Computed values

the reaction Ru(chd)(CO)3* → Ru(cyclo[CH2CHCHCHCHCH])(CO)3* + H* on Ru(10-11), chd: 1,3-cyclohexadiene / optB88-vdW//rev-vdW-DF2 (remark: the same calculation in rev-vdW-DF2 missed its lab check) / activation energy (E_a) relative to the adsorbed reactant state: 0.37 eV / E_TS − E(gas-phase reactant): -3.81 eV
reaction Mo((CH3)3CN)(N(CH3)2)2* → Mo(N(CH3)2)2* + (CH3)3CN* on Mo(321) / rev-vdW-DF2 (remark: this method missed its lab check) / activation energy (E_a) relative to the adsorbed reactant state: 0.38 eV